DFT results

HSE06 on r²SCAN geometries gives a Zn atom (bonded to 4 O at 1.94 to 2.14 Å) in amorphous InGaZnO4 (cooled at 270 K/ps) (defect-free, quenched sample 3) (remark: such values missed their lab check; a learned potential made the glass) a C_Q (e²qQ/h) of ⁶⁷Zn of 16.7 MHz.